r2SCAN meta-GGA gives interstitial Be in Ti3NiAl2C in Fd-3m (remark: with a doubt in its output) a binding energy of one added Be atom of -1.01 eV.
r2SCAN meta-GGA predicts that the beryllium interstitial in Pt2Ir in P-3m1 has a binding energy of one added Be atom of -0.46 eV, a volume that one added Be atom takes up of 10.3 Å³ and a change of the cell's net moment with one Be atom added of 0.00 μB.